{"compound": "tetragonal Hf2Si3C5", "space_group": "#119", "method": "rev-vdW-DF2", "remark": "doubtful: it includes the strain energy of another functional's geometry", "formation enthalpy [eV per atom]": -0.20}
{"compound": "trigonal SrMgZn2Al2", "space_group": "#164", "method": "MACE-MPA-0 (machine-learned potential)", "formation enthalpy [eV per atom]": -0.20}